P-doped Σ9 (114)[1-10] symmetric tilt grain boundary in bcc Mo (solute at the most compressed Mo site of the GB, 1 atom per 0.84 nm²) was studied in r2SCAN (remark: this method missed its lab check), where its dopant or impurity segregation energy, bulk Mo substitutional site as zero (negative if trapped) equals -2.12 eV. Within r2SCAN, tungsten at the coincidence-lattice interface between the (001) faces of Mo and TiN (on the most strongly compressed Mo site, 0.79 nm²/solute, 8:9 matched surface cells, rotated 45°, TiN strained by -0.7%/-0.7%) (remark: not checked against measurements; an idealized interface, with no sites tried inside the TiN) is found to have a dopant or impurity segregation energy, bulk Mo substitutional site as zero (negative if trapped) of 0.21 eV.